| Crystal | System | Theory | Remark | O 1s BE shift (initial state only) vs. mean O BE of the defect-free film [eV] | O 1s binding energy shift in the initial-state approximation, relative to the same atom without the defect [eV] |
|---|---|---|---|---|---|
| amorphous InGaZnO4 | O atom (bonded to 3 Ga and 1 Zn; to 2 Ga and 1 Zn without the defect; 2.57 Å from the defect) at an O vacancy holding one H (charge +1; as H on metal; the missing O was bonded to 1 Ga and 2 Zn; nearest metals Zn at 1.9 Å, Zn at 2.1 Å, Ga at 2.1 Å, Zn at 2.8 Å and In at 3.3 Å) | DFT-r2SCAN | not checked against measurements; a learned potential made the glass; includes a lasting rearrangement of the glass; without the cell's charged background, about 0.2 eV higher per unit of positive charge; with the core hole its sign may differ | 0.69 | 0.81 |